DFT results

Na4In4AsP3 (P1) was studied in hybrid DFT (HSE06), where its elastic-constant Debye temperature TD equals 232.5 K. tetragonal RhZrMg2 (P4mm) was studied in DFT (PBEsol), where its elastic-constant Debye temperature TD equals 318.1 K. monoclinic Cd3PbSe4 (Cm) was studied in DFT (PBEsol), where its elastic-constant Debye temperature TD equals 141.0 K and its directionally averaged hole effective mass (harmonic mean) equals 0.596 m0. Within DFT (PBEsol), HfTi7N4 (Imm2) is found to have an elastic-constant Debye temperature TD of 622.9 K. Within DFT (PBEsol), TiNbMo (P3m1) is found to have an elastic-constant Debye temperature TD of 318.8 K. Within DFT (PBEsol), monoclinic Bi2PdRhBa (P2_1/m) is found to have an elastic-constant Debye temperature TD of 180.1 K. Within DFT-LDA, trigonal Al2InPSb2 (P3m1) is found to have an elastic-constant Debye temperature TD of 284.1 K. orthorhombic SnSbO2Cl (Cmcm) was studied in MACE-MPA-0 (machine-learned potential), where its elastic-constant Debye temperature TD equals 228.9 K.